First-principles data

r²SCAN run on Σ77 (645)[11-2] symmetric tilt grain boundary in bcc Mo finished: radius of the largest interstitial hole, to the nearest nucleus = 2.18 Å
r²SCAN run on Σ19 (32-50)[0001] symmetric tilt grain boundary in hcp Ru (remark: a lower structure may exist) finished: radius of the largest interstitial hole, to the nearest nucleus = 2.03 Å
r²SCAN run on FCC Cu symmetric tilt GB (Σ = 51, GB plane (117), misorientation axis [1-10]) finished: radius of the largest interstitial hole, to the nearest nucleus = 1.95 Å
r²SCAN run on the Σ17 (223)[1-10] symmetric tilt grain boundary in bcc Nb finished: radius of the largest interstitial hole, to the nearest nucleus = 2.12 Å
r²SCAN run on Σ97 (5 5 12)[1-10] symmetric tilt grain boundary in bcc Ta (remark: may depend on the cell's size) finished: radius of the largest interstitial hole, to the nearest nucleus = 2.15 Å